Computed values

Compound & Symmetry & System & Functional & Remark & Result & expt. \\
\hline
GaN6Sc5 & C2/m, monoclinic & - & HSE06 & - & calculated band gap 1.50 eV & - \\
Cu8Mg3Zn & Cm, monoclinic & - & HSE06 & - & density of states within about 0.4 eV of the Fermi level 0.291 states/eV per atom & - \\
Al5As3GaN3 & P1, triclinic & point defect V_N^{0} (site 1 of 3), 24-atom cell & r2SCAN & - & density of states within about 0.4 eV of the Fermi level 0.118 states/eV per atom & - \\
BTe2Ti4 & I4/m, tetragonal & point defect B_i^{0}, 28-atom cell, from the pure elements & PBEsol & - & defect formation energy 0.17 eV & - \\
Cl5Cs2FIr & I4mm, tetragonal & (1 0 0) face, 14.2 Å film & r2SCAN & - & ionization potential 6.16 eV & - \\
Mg5P4Sr & P-3m1, trigonal & - & HISS & - & calculated band gap 2.18 eV & - \\
O6Se2Te & P21/c, monoclinic & - & mBEEF & - & mean electron mass 0.36 electron masses & - \\
CaTa2O6 & C2/m & (010) surface, 3.8 Å film & r2SCAN+D3(BJ)-ATM & - & surface energy 1.03 J/m² & - \\
W2MoN3 & P-6m2 & (11-20) surface, 4.3 Å film & PET-MAD-S 1.6 (machine-learned potential) & - & surface energy 2.31 J/m² & - \\
AlInN2O2Zn2 & Pc, monoclinic & - & N12-SX & doubtful: it includes the strain energy of another functional's geometry & energy of mixing from ZnAlNO and ZnInNO in the Pca21 structure 33.72 meV/atom & - \\
CHf3N4Zr2 & I4/mmm, tetragonal & - & PBEsol & doubtful & density of states within about 0.4 eV of the Fermi level 0.260 states/eV per atom & - \\
Ag2AlAsS4 & P1, triclinic & - & HSE06 & - & calculated widest gap near the Fermi level 1.921 eV; calculated gap between filled and empty levels 1.921 eV & - \\
Ba2Ga7Sn & P-4m2, tetragonal & point defect Ga_i^{0}, 30-atom cell & PBEsol & - & density of states within about 0.4 eV of the Fermi level 0.309 states/eV per atom & - \\
H2Rb2Te & C2/c, monoclinic & (0 1 0) face, 5.9 Å film & HSE06 & - & calculated band gap 2.75 eV & - \\
AgAl7La2 & P4mm, tetragonal & point defect Pb_Al (site 4 of 5), 1 in 28 & SCAN+rVV10 & doubtful: it includes the strain energy of another functional's geometry & substitution energy 0.69 eV & - \\
Cd3Se3TeZn & Pm, monoclinic & - & HSE06 & - & lattice constant a 7.093 Å; lattice constant b 4.348 Å; lattice constant c 7.515 Å & - \\
Co2AgCu & I4/mmm & (100) surface, 8.9 Å film & LDA & - & largest spin moment on one atom 1.820 μB & - \\
B2Ta3 & - & (101)-oriented slab, about 9 Å thick, with Nb for the outermost Ta & PBEsol & - & mean distance to the nearest neighbour 2.175 Å; height between the outermost atoms 7.911 Å; distance from a replaced site to the nearest atom of the rest of the film 2.300 Å & - \\
MgGaSnN3 & Cc & neutral Sn vacancy, 36-atom cell, from the pure elements & LDA & doubtful: it includes the strain energy of another functional's geometry & defect formation energy 8.49 eV & - \\
AgF4Rh & C2/c, monoclinic & point defect V_Ag^{0}, 24-atom cell, from the pure elements & LDA & doubtful: it includes the strain energy of another functional's geometry & defect formation energy 0.39 eV & - \\
AuNiSbSn & - & (11-20)-oriented slab, about 10 Å thick (on the ordered crystal's own axes) & PBEsol & - & work function 4.59 eV & - \\
Al2As3Ga & P63mc, hexagonal & (10-10) face, 6.9 Å film & r2SCAN & - & electron affinity 3.76 eV & - \\
Hf7ZrC3N5 & P3m1 & - & optB88-vdW & - & density of states within about 0.4 eV of the Fermi level 0.271 states/eV per atom & - \\
In6SSe8 & Cm & neutral Se vacancy (site 3 of 8), 45-atom cell & HSE06+D3(BJ) & doubtful: the cells may differ in a second way, such as a distortion that only some of them made, so their differences needn't come from the stated change & calculated widest gap near the Fermi level 1.126 eV; calculated gap between filled and empty levels 1.126 eV & - \\
AlInTe3 & P21/c, monoclinic & (0 1 0) face, 16.2 Å film & HSE12+SOC & doubtful: the cells may differ in a second way, such as a distortion that only some of them made, so their differences needn't come from the stated change & calculated smallest direct gap 1.640 eV & - \\
manganese(IV) chloride & C2/c, monoclinic & point defect V_Mn^{0}, 30-atom cell & DD-RSH-CAM & - & calculated gap between filled and empty levels 0.999 eV; net spin moment of the cell 13 μB; largest spin moment on one atom 3.614 μB & - \\
CuIr2Ti & P4/mmm, tetragonal & point defect V_Ir^{0}, 32-atom cell & TM & - & density of states within about 0.4 eV of the Fermi level 0.700 states/eV per atom & - \\
tellurium & P3121, trigonal & - & vdW-DF & - & calculated widest gap near the Fermi level 0.398 eV; calculated gap between filled and empty levels 0.398 eV & band gap 0.34 eV (298 K) \\
Hf2MnO3 & P-62c, hexagonal & - & PBEsol & - & energy of formation -2.18 eV per atom & - \\
Cu2GeO4 & C2/c, monoclinic & point defect Fe_Cu, 1 in 8 & PBEsol+DMFT & - & largest lasting moment of a d shell in the paramagnet 3.792 μB; largest instantaneous moment of a d shell 3.818 μB & - \\
TiVW & P4/nmm, tetragonal & (1 0 0) face, 6.2 Å film & r2SCAN & - & density of states within about 0.2 eV of the Fermi level 1.170 states/eV per atom & - \\
Mo11Ti & C2/m, monoclinic & point defect Hf_Mo (site 4 of 5), 1 in 33 & AM05 & - & density of states within about 0.4 eV of the Fermi level 0.574 states/eV per atom & - \\